Computed values

Compound & Symmetry & Case & Functional & Surface energy γ [J/m^2] \\
\hline
Y$_{3}$RuPd$_{2}$ & #123 & (100) surface plane, terminated by a half layer of Y, with RuPd$_{2}$ beneath & DFT (r2SCAN) & 1.74 \\
Ba$_{3}$Pd$_{2}$Sb$_{4}$ & #12 & (100) surface plane, terminated by a half layer of Ba, with Sb beneath & r2SCAN+rVV10 & 0.85 \\